First-principles data

When RbNa2UCl6 (space group R3) is calculated with r2SCAN+U, the sizes of spin moments (with spin-orbit coupling, U) is 2.62 μB and the net spin moment (with spin-orbit coupling) is 2.90 μB per formula unit.